Simulation summary

GaNiCuF<sub>6</sub> (P-31c, no. 163) by hybrid DFT (HSE06) -> calculated direct band gap 2.32 eV
Sc<sub>3</sub>CeK<sub>3</sub>Se<sub>8</sub> (R-3m, no. 166) by hybrid DFT (HSE06) -> calculated direct band gap 1.95 eV, calculated E<sub>gap</sub> with SO coupling 1.68 eV, calculated SOC-corrected minimum direct gap 1.79 eV
KClF (I4/mmm) by hybrid DFT (HSE06) -> calculated direct band gap 4.48 eV, calculated E<sub>gap</sub> with SO coupling 4.38 eV
C<sub>33</sub>H<sub>24</sub>N<sub>4</sub> (P1, no. 1) by hybrid DFT (HSE06) -> calculated direct band gap 3.04 eV, calculated E<sub>gap</sub> with SO coupling 2.74 eV
Rb6Te2O9 (C2/c) by hybrid DFT (HSE06) -> calculated direct band gap 2.77 eV, calculated E<sub>gap</sub> with SO coupling 2.77 eV, calculated SOC-corrected minimum direct gap 2.77 eV
C<sub>24</sub>H<sub>24</sub>Cu<sub>2</sub>N<sub>6</sub>O<sub>12</sub> (P-1, no. 2) by r2SCAN+rVV10 -> calculated direct band gap 1.95 eV
NiFr<sub>6</sub>Si<sub>2</sub>O<sub>8</sub> (P-1, no. 2) by hybrid DFT (HSE06) -> calculated direct band gap 3.59 eV, calculated E<sub>gap</sub> with SO coupling 3.51 eV
C14H16B2FeO4 (C2/m) by r2SCAN+rVV10 -> calculated direct band gap 2.99 eV
NbKOBr<sub>2</sub>Cl<sub>2</sub> (C2, no. 5) by hybrid DFT (HSE06) -> calculated direct band gap 3.08 eV, calculated E<sub>gap</sub> with SO coupling 2.92 eV
Sn<sub>4</sub>SrTe<sub>6</sub> (P1, no. 1) by hybrid DFT (HSE06) -> calculated direct band gap 0.79 eV, calculated E<sub>gap</sub> with SO coupling 0.32 eV, calculated SOC-corrected minimum direct gap 0.70 eV
Ag<sub>2</sub>RbFrPo<sub>2</sub> (P-3m1, no. 164) by r2SCAN+rVV10 -> calculated direct band gap 0.08 eV, calculated E<sub>gap</sub> with SO coupling 0.00 eV
TmTb<sub>2</sub>Na<sub>3</sub>S<sub>6</sub> (C2/m, no. 12) by hybrid DFT (HSE06) (remark: 4f levels left out) -> calculated direct band gap 3.59 eV
SrYb2SbBr3 (P4/mmm) by r2SCAN+rVV10 -> calculated direct band gap 0.18 eV, calculated E<sub>gap</sub> with SO coupling 0.00 eV
VZnF<sub>6</sub> (C2/m, no. 12) by r2SCAN+U -> calculated direct band gap 1.44 eV
NpAuLi<sub>2</sub>O<sub>6</sub> (C2/m, no. 12) by hybrid DFT (HSE06) -> calculated direct band gap 2.15 eV, calculated E<sub>gap</sub> with SO coupling 2.05 eV, calculated SOC-corrected minimum direct gap 2.07 eV
C<sub>12</sub>H<sub>14</sub>ClN<sub>4</sub>O<sub>7</sub>Re (P-1, no. 2) by r2SCAN+rVV10 -> calculated direct band gap 3.29 eV, calculated E<sub>gap</sub> with SO coupling 3.14 eV
C<sub>21</sub>H<sub>34</sub>O<sub>4</sub>SSi (P1, no. 1) by hybrid DFT (HSE06) -> calculated direct band gap 4.95 eV, calculated E<sub>gap</sub> with SO coupling 4.94 eV
Ba6SnNb4O18 (R-3m) by GW (G0W0@r2SCAN) -> calculated direct band gap 5.19 eV, Z<sub>VBM</sub> 0.76, renormalisation factor Z at the conduction-band minimum 0.79, calculated E<sub>gap</sub> with SO coupling 5.17 eV, calculated SOC-corrected minimum direct gap 5.17 eV
NaTlPbCl6 (P-31c) by hybrid DFT (HSE06) -> calculated direct band gap 3.15 eV, calculated E<sub>gap</sub> with SO coupling 3.07 eV, calculated SOC-corrected minimum direct gap 3.14 eV
BaSn<sub>2</sub>O<sub>4</sub>H<sub>2</sub> (P2<sub>1</sub>/m, no. 11) by hybrid DFT (HSE06) -> calculated direct band gap 2.93 eV, calculated E<sub>gap</sub> with SO coupling 2.65 eV, calculated SOC-corrected minimum direct gap 2.93 eV
CrSbO<sub>4</sub> (I-4m2, no. 119) by r2SCAN+U -> calculated direct band gap 1.96 eV, calculated E<sub>gap</sub> with SO coupling 1.62 eV
C10H20MgO12 (P-1) by hybrid DFT (HSE06) -> calculated direct band gap 4.25 eV, calculated E<sub>gap</sub> with SO coupling 4.25 eV
Ni<sub>5</sub>ZrO<sub>10</sub>B<sub>2</sub> (Pmc2<sub>1</sub>, no. 26) by hybrid DFT (HSE06) -> calculated direct band gap 2.97 eV
C<sub>17</sub>H<sub>14</sub>ClNO<sub>2</sub> (P-1, no. 2) by hybrid DFT (HSE06) -> calculated direct band gap 3.57 eV, calculated E<sub>gap</sub> with SO coupling 3.52 eV